Q: What does DFT (PBEsol) give for perovskite CaTiO3 with 1 Zn for Ca in 8 formula units (stress-free, space group Pm, pseudocubic axes a ≤ b ≤ c) (remark: the same calculation in r2SCAN+rVV10 missed its lab check; the perovskite cell's tilts and polarity may come from its cation order; the cell is polar, so this may be a frozen ferroelectric's response)?
A: The wavenumber of the soft transverse optical phonon polarised along a is 111 cm^-1, the soft-mode wavenumber along b is 102 cm^-1, the soft-mode frequency ω_s in the c direction is 146 cm^-1, the relative contribution of the soft mode to the lattice dielectric constant along a is 0.42, the soft-mode fraction of the ionic dielectric tensor component ε_ion,bb is 0.13 and the relative contribution of the soft mode to the lattice dielectric constant along c is 0.14.

Task: estimate the DFT (LDA) result for a (111)-oriented rock-salt MgO/ZnO superlattice (1 and 1 cation planes in turn, stress-free, space group R-3m, pseudocubic axes a ≤ b ≤ c) (remark: the same calculation in r2SCAN+rVV10 missed its lab check).
Answer: wavenumber of the soft transverse optical phonon polarised along a 171 cm^-1, soft-mode wavenumber along b 171 cm^-1, soft-mode frequency ω_s in the c direction 171 cm^-1, relative contribution of the soft mode to the lattice dielectric constant along a 0.30, soft-mode fraction of the ionic dielectric tensor component ε_ion,bb 0.30 and relative contribution of the soft mode to the lattice dielectric constant along c 0.30

Q: What does DFT (PBEsol) give for perovskite BaZrO3 with 2 Y for Zr and 1 O vacancy in 8 formula units (lowest arrangement found, stress-free, space group Pmm2, pseudocubic axes a ≤ b ≤ c) (remark: the same calculation in r2SCAN+rVV10 missed its lab check; the cell is polar, so this may be a frozen ferroelectric's response)?
A: The wavenumber of the soft transverse optical phonon polarised along a is 91 cm^-1, the soft-mode wavenumber along b is 78 cm^-1, the soft-mode frequency ω_s in the c direction is 131 cm^-1, the relative contribution of the soft mode to the lattice dielectric constant along a is 0.26, the soft-mode fraction of the ionic dielectric tensor component ε_ion,bb is 0.11 and the relative contribution of the soft mode to the lattice dielectric constant along c is 0.16.

Task: estimate the DFT (PBEsol) result for Sr5Ti4O13:Hf (Ruddlesden-Popper structure, 1 Hf in place of Ti per 2 f.u.) (stress-free, space group P1, the ideal Ruddlesden-Popper cell's axes a ≤ b) (remark: the same calculation in r2SCAN+rVV10 missed its lab check; functionals disagree on whether it's polar; the cell is polar, so this may be a frozen ferroelectric's response).
Answer: wavenumber of the soft transverse optical phonon polarised along a 37 cm^-1, soft-mode wavenumber along b 37 cm^-1, soft-mode frequency ω_s in the c direction 206 cm^-1, relative contribution of the soft mode to the lattice dielectric constant along a 0.13, soft-mode fraction of the ionic dielectric tensor component ε_ion,bb 0.13 and relative contribution of the soft mode to the lattice dielectric constant along c 0.19